First-principles data

formula	system	theory	remark	result
amorphous indium zinc oxide with an atomic In:Zn ratio of 1:3	Zn atom (bonded to 4 O at 1.91 to 2.10 Å), defect-free, melt-quenched sample 7	HSE06 on r²SCAN geometries	such values missed their lab check; a learned potential made the glass	quadrupole coupling C_Q of ⁶⁷Zn -23.8 MHz
a-In–Ga–Zn–O with cation ratio In:Ga:Zn = 1:1:2	Zn atom (bonded to 4 O; 3.46 Å from the defect) at an O vacancy holding one H (charge +1; as H on metal; the missing O was bonded to 1 In, 1 Ga and 2 Zn; nearest metals Ga at 1.8 Å, Zn at 2.2 Å, In at 2.5 Å, Zn at 2.9 Å and Ga at 3.2 Å)	HSE06 on r²SCAN geometries	such values missed their lab check; a learned potential made the glass; the sign means little, as η is near 1	quadrupole coupling C_Q of ⁶⁷Zn 17.5 MHz
amorphous gallium zinc oxide with an atomic Ga:Zn ratio of 1:1	Zn atom (bonded to 4 O; 2.58 Å from the defect) at interstitial H (charge +1; as a hydroxyl; nearest metals Ga at 2.4 Å, Zn at 2.6 Å, Ga at 3.2 Å, Zn at 3.4 Å and Zn at 3.6 Å)	HSE06 on r²SCAN geometries	such values missed their lab check; a learned potential made the glass; includes a lasting rearrangement of the glass	quadrupole coupling C_Q of ⁶⁷Zn -13.4 MHz
amorphous gallium zinc oxide with an atomic Ga:Zn ratio of 1:2	Zn atom (bonded to 4 O; 3.91 Å from the defect) (the higher in coupling of 2 such) at an O vacancy (charge +2; the missing O was bonded to 1 Ga and 3 Zn; nearest metals Ga at 2.1 Å, Zn at 2.3 Å, Zn at 2.4 Å, Zn at 2.5 Å and Zn at 3.2 Å)	LAK on r²SCAN geometries	such values missed their lab check; a learned potential made the glass	quadrupole coupling C_Q of ⁶⁷Zn 27.2 MHz
a-In–Ga–Zn–O with cation ratio In:Ga:Zn = 1:3:6	Zn atom (bonded to 4 O; 3.64 Å from the defect) at interstitial H (charge -1; as H on metal; nearest metals Zn at 1.7 Å, Ga at 1.9 Å, Zn at 2.1 Å, Ga at 2.4 Å and Zn at 2.9 Å)	HSE06 on r²SCAN geometries	such values missed their lab check; a learned potential made the glass; usually not the lowest form at this charge	quadrupole coupling C_Q of ⁶⁷Zn 29.5 MHz
amorphous indium zinc oxide with an atomic In:Zn ratio of 1:2	Zn atom (bonded to 4 O; 3.64 Å from the defect) at interstitial H (charge -1; as a hydroxyl; nearest metals Zn at 2.2 Å, Zn at 2.2 Å, Zn at 2.6 Å, In at 2.7 Å and In at 2.9 Å)	LAK on r²SCAN geometries	such values missed their lab check; a learned potential made the glass; it may ionize in a larger cell; metals trap two of the electrons, and in HSE06 such forms are almost never as stable as charge +1	quadrupole coupling C_Q of ⁶⁷Zn 16.0 MHz
amorphous Ga-Zn oxide (Ga:Zn = 1:5)	Zn atom (bonded to 4 O at 1.95 to 1.99 Å) (the lower in coupling of 2 such), defect-free, quenched sample 7	r2SCAN meta-GGA	such values missed their lab check; a learned potential made the glass	quadrupole coupling C_Q of ⁶⁷Zn 13.2 MHz; field-gradient asymmetry η 0.68
amorphous indium zinc oxide with an atomic In:Zn ratio of 1:5	Zn atom (bonded to 4 O; 3.34 Å from the defect) at an O vacancy holding two H (charge 0; as two H on metals; the missing O was bonded to 2 In and 2 Zn; nearest metals Zn at 2.1 Å, Zn at 2.1 Å, In at 2.2 Å, In at 2.8 Å and Zn at 3.2 Å)	r2SCAN meta-GGA	such values missed their lab check; a learned potential made the glass	quadrupole coupling C_Q of ⁶⁷Zn 16.2 MHz; field-gradient asymmetry η 0.25
amorphous In-Ga-Zn oxide (In:Ga:Zn = 1:3:2)	Zn atom (bonded to 4 O; 3.52 Å from the defect) at interstitial H (charge +1; as a hydroxyl; nearest metals Zn at 2.5 Å, Zn at 2.5 Å, In at 2.6 Å, In at 2.7 Å and In at 2.8 Å)	LAK on r²SCAN geometries	such values missed their lab check; a learned potential made the glass	quadrupole coupling C_Q of ⁶⁷Zn 35.4 MHz
a-In–Ga–Zn–O with cation ratio In:Ga:Zn = 5:1:6	Zn atom (bonded to 4 O; 2.43 Å from the defect) at interstitial H (charge -1; as a hydroxyl; nearest metals Zn at 2.4 Å, Zn at 2.4 Å, In at 2.6 Å, In at 2.7 Å and Ga at 3.1 Å)	HSE06 on r²SCAN geometries	such values missed their lab check; a learned potential made the glass; it may ionize in a larger cell; metals trap two of the electrons, and in HSE06 such forms are almost never as stable as charge +1	quadrupole coupling C_Q of ⁶⁷Zn -16.9 MHz
a-In–Ga–Zn–O with cation ratio In:Ga:Zn = 2:1:3	Zn atom (bonded to 4 O; 3.32 Å from the defect) at interstitial H (charge +1; as a hydroxyl; nearest metals Zn at 2.3 Å, Ga at 2.5 Å, Ga at 2.6 Å, In at 2.6 Å and In at 2.9 Å)	r2SCAN meta-GGA	such values missed their lab check; a learned potential made the glass; the sign means little, as η is near 1	quadrupole coupling C_Q of ⁶⁷Zn 19.7 MHz; field-gradient asymmetry η 0.90
a-In–Ga–Zn–O with cation ratio In:Ga:Zn = 1:1:4	Zn atom (bonded to 4 O; to 5 O without the defect; 2.18 Å from the defect) at an O vacancy (charge 0; the missing O was bonded to 2 In and 2 Zn; nearest metals In at 1.5 Å, Zn at 1.8 Å, Zn at 2.2 Å, Ga at 3.0 Å and In at 3.1 Å)	LAK on r²SCAN geometries	such values missed their lab check; a learned potential made the glass	quadrupole coupling C_Q of ⁶⁷Zn -7.2 MHz